Simulation summary

| compound | space group | functional | electronic DOS at the Fermi energy [per eV per atom] |
|---|---|---|---|
| ScAg2Zn | I-4m2 | r2SCAN | 0.48 |
| Zr4TiNi | P4/mcc | r2SCAN | 1.38 |
| La3Ni4 | Cmcm | r2SCAN | 0.70 |
| Pd2Pt9Au | P4/mmm | r2SCAN | 1.55 |